Computed values

formula & case & functional & remark & E$_{ad}$ (negative = bound) [eV] \\
\hline
Rh(EtCp)(CO)2 adsorbed on Rh(111) precovered with 10.2 O per nm² & periodic surface cell of 1.57 square nanometres & rev-vdW-DF2 & this method missed its lab check on clean surfaces & -2.43 \\